Calculated properties

Calculations on a N interstitial defect in AuAl<sub>2</sub> in Fm-3m (N incorporated from NH<sub>3</sub> with loss of H<sub>2</sub>, at its preferred site coordinated to 4 Al and 1 Au) with DFT (r2SCAN) (remark: not checked against measurements) yield a solution energy E<sub>sol</sub> excluding zero-point energy of 2.35 eV and a heat of solution with zero-point correction of 1.91 eV.

Calculations on an adsorbed Mo monomer on a pseudomorphic Nb double layer on W(110) with RPBE (remark: not checked against measurements; the added element's arrangement is assumed) yield a lowest hopping diffusion barrier of 0.237 eV.

With transition-state theory on rev-vdW-DF2//r²SCAN+rVV10, we obtain for the reaction C2H3O2* + NH3 → AcOH + NH2* at a full inhibitor layer of acetic acid (bound by AcOH + OH* → C2H3O2* + H2O; 3.4 per nm²) on non-crystalline SiO<sub>2</sub> with 4.1 surface OH groups per square nanometer (10 Pa gas pressure, 1.45 nm² cell) (remark: r2SCAN+rVV10 missed its lab check on layers' densities and losses; one patch of a glass that a learned potential made; the slab has a lower form) an E<sub>A</sub> (Arrhenius) for volatile product desorption at 250 °C of 0.44 eV and a log10(k<sub>des</sub>/s⁻¹) of the gaseous product at 250 °C of 12.5.

Calculations on gaseous CHF2CN (name: difluoroacetonitrile) with binary-encounter-Bethe (BEB) theory on Hartree-Fock orbitals with an ωB97M-V threshold yield a maximum of the total ionization cross section σ<sub>ion</sub>(E) for electron collisions of 6.35 Å².

With optB88-vdW//PBE0-D3(BJ), we obtain for the gas-phase reaction Al(CH2CHCH2)(N(CH3)2)2 → AlH(CH2CHCH2)(N(CH3)2) + CH3NCH2 (remark: not checked against measurements) a reaction enthalpy Δ<sub>r</sub>H at T = 298 K of 154.5 kJ mol⁻¹.

With hybrid DFT (HSE06), we obtain for a Mo interstitial defect in rutile SnO<sub>2</sub> in P4<sub>2</sub>/mnm (remark: a lower state may be missing; less sure for a partly filled d or f shell; an unsure finite-size correction; the host's gap may be too narrow; the guest may have taken a host atom's site; this method missed its lab check) a (6+/5+) CTL above the VBM of 0.31 eV and a (6+/5+) CTL below the CBM of 2.55 eV.

Calculations on the reaction Si-H* + AsH3 → Si-AsH2* + H2 on Si(110) at 1 ML H coverage (one H on every top-layer Si) (1.25 nm² supercell) with optB88-vdW//r²SCAN+rVV10 (remark: not checked against measurements) yield a final-state energy with products adsorbed, relative to reactants at infinite separation of -0.48 eV, a reaction energy including product desorption, relative to the separated reactants of -0.41 eV and an energy required to desorb the gaseous product of 0.06 eV.

With rev-vdW-DF2 with spin-orbit coupling, we obtain for monolayer GaSe-type AlS on a polar monolayer of CuInP2S6 (√3×√3 on 1×1 cells, rotated by 30°, the polar layer strained to fit, the polar layer's dipole away from GaSe-type AlS, which lies on its side without the Cu) (remark: not checked against measurements) a calculated energy gap of 1.4 eV.

Calculations on adsorbed Ir(CO)<sub>2</sub> on Ir(211) with RPBE//rev-vdW-DF2 (remark: the same calculation in rev-vdW-DF2 missed its lab check) yield a formation energy referenced to solid Ir and gas-phase CH<sub>4</sub>, H<sub>2</sub>O and H<sub>2</sub> of 2.10 eV.

Calculations on an O atom (bonded to 1 In, 1 Ga and 2 Zn at 1.94 to 2.27 Å) in low-density non-crystalline InGaZnO<sub>4</sub> (mass density 5.53 g/cm³) (pristine structure from quench run 4) with r²SCAN with semicore states (remark: such values missed their lab check; a learned potential made the glass) yield a ¹⁷O quadrupolar coupling constant C_Q of -3.94 MHz.

With HISS, we obtain for a Ba-for-Hf substitution in m-HfO<sub>2</sub> (total magnetic moment 1 μB for q = -1 and 0 μB for q = -2) (remark: one charge is never the lowest (negative U); the host also self-traps holes; from an extrapolated curve; such barriers missed their lab check, and real ones can be far lower) a ΔE<sub>b</sub> for hole capture, q = -2 (classical, from potential energy curves along the configuration coordinate) of 0.10 eV.

Calculations on the reaction [C2H3N3]* + Mo(CO)6 → [C2H3N3]Mo(CO)5* + CO at a full inhibitor layer of 1,2,4-triazole (bound by triazole → C2H3N3*; 2.6 per nm²) on clean Mo(110) surface (1.54 nm² supercell) with optB88-vdW//r²SCAN+rVV10 (remark: not checked against measurements; from a constrained structure, not a true saddle) yield an E<sub>TS</sub> − E(separated reactants) of 0.45 eV and an energy barrier with respect to the adsorbed state of 1.13 eV.

Calculations on the gas-phase dissociative electron attachment e⁻ + AlCl2(NMe2) → AlCl2⁻ + NMe2 with PBE0-D3(BJ)//ωB97X-D3(BJ) (remark: not checked against measurements) yield a thermochemical threshold at 0 K of 1.55 eV.

Calculations on a Ge dangling bond (backed by two Si and one Ge) with added H near the interface of SiO2 on relaxed Si0.25Ge0.75(001) (within Si<sub>0.25</sub>Ge<sub>0.75</sub>, 0.9 Å from interface no. 1) with DFT (r2SCAN) (remark: one site in one model; a lower structure may be missing; the same calculation in HSE06 missed its lab check) yield a binding energy E<sub>b</sub> referenced to an isolated H atom, positive for a bound state, with the defect charge unchanged at 0 of 3.29 eV, an energy released on binding a free H atom when E<sub>F</sub> lies at the top of the Si<sub>0.25</sub>Ge<sub>0.75</sub> valence band of 3.29 eV, an energy cost of removing the bound H as a free atom with E<sub>F</sub> at mid-gap of Si<sub>0.25</sub>Ge<sub>0.75</sub> of 3.07 eV and a binding energy relative to an isolated H atom with the Fermi level at the conduction band minimum of Si<sub>0.25</sub>Ge<sub>0.75</sub> (positive = bound) of 2.83 eV.

With LAK on r²SCAN geometries, we obtain for an O atom (bonded to 3 In; 3.78 Å from the defect) at an O vacancy holding one H (charge -1; as H on metal; the missing O was bonded to 3 In; nearest metals In at 1.8 Å, In at 2.0 Å, In at 2.5 Å, Zn at 2.6 Å and In at 3.6 Å) in amorphous InGaZnO_x (In/Ga/Zn molar ratio 3/1/1) (remark: such values missed their lab check; a learned potential made the glass; metals trap two of the electrons, and in HSE06 such forms are almost never as stable as charge +1) a ¹⁷O quadrupolar coupling constant C_Q of 4.03 MHz.

With rev-vdW-DF2, we obtain for adsorbed PCH<sub>3</sub> on Cu(111) (remark: this method missed its lab check) a ΔE<sub>f</sub> (vs. CH<sub>4</sub>(g), PH<sub>3</sub>(g), H<sub>2</sub>(g)) of -0.31 eV.